rhombohedral Se3 Si1 Zn1 (R3c, rhombohedral) (on the lattice of ZnSiS3) was studied in GGA-PBE, where its average distance from each atom to its closest neighbor equals 2.334 Å and its mean Se-site bond distance (CN = 4) equals 2.431 Å.

Within GGA-PBEsol, TaVH (Cm) (-3% biaxial strain in the (001) plane, other dimensions held) is found to have an average distance from each atom to its closest neighbor of 1.792 Å, a shortest center-to-vertex distance in the H coordination polyhedron of 1.737 Å and a d_max from H to its first coordination shell of 1.901 Å.